First-principles data

Crystal; Symmetry; System; Theory; Result
La6P2Se3S; C2/m; neutral Se vacancy, site 4i at 0.33 0 0.67, Se-rich; r2SCAN+rVV10; energy of formation with atoms fixed at their unrelaxed positions 5.15 eV
Y2SrF8; #12; neutral fluorine vacancy, site 8j at 0.19 0.14 0.57, F-rich; r²SCAN; "energy of formation with atoms fixed at their unrelaxed positions 6.90 eV; change in net magnetic moment 1 Bohr magnetons"